First-principles data

[r2SCAN molecular dynamics] (2×1)-reconstructed silicon (100) surface with one chlorine atom bonded to each dimer atom, one impact of a neutral 50 eV Ar atom, incident at 55° from the normal, on a line that passes 1.76 Å from Cl 1.9 Å above the top and 0.50 Å from Cl 1.9 Å above the top, slab at 0 K (remark: not checked against measurements; one trajectory, not a mean): number of the slab's bonds left broken (between the atoms that remain, after relaxing) = 4, number of new bonds in the slab (between the atoms that remain, after relaxing) = 4